Calculated properties

beta-silicon nitride, arsenic on the nitrogen site (As_N), charge -1, spin 1/2, on the N site with 3 Si at a mean 1.74 Å, about C1 symmetry, nucleus: N with 3 Si at 1.70 to 1.77 Å, 1.77 Å from the atom with the most spin
functional: r²SCAN on HSE06 geometries
remark: this charge is never the stable one; in a test radical the isotropic part was over 25% off the all-electron value
isotropic ¹⁴N hyperfine coupling a: 50.4 MHz
axial ¹⁴N hyperfine coupling b (A∥ = a + 2b): 1.73 MHz

h-BN in P63/mmc, interstitial H, at the measured lattice, charge 0, spin 1/2, about C3v symmetry, nucleus: N with 3 B at 1.45 Å, 2.0 Å from the atom with the most spin
functional: HSE06
remark: this charge is never the stable one
isotropic ¹⁴N hyperfine coupling a: 14.0 MHz
axial ¹⁴N hyperfine coupling b (A∥ = a + 2b): 4.70 MHz
quadrupole coupling eQVzz/h of ¹⁴N: 0.25 MHz
field-gradient asymmetry η: 0.00
net spin on the atom (in its Voronoi cell): 0.082 electrons
net s spin on the atom (in its PAW sphere): 0.006 electrons